DFT results

When tetragonal ZnMgC in P4/nmm (superlattice with 1/1 periodicity) is calculated with B3LYP, the calculated band-gap energy is 2.07 eV.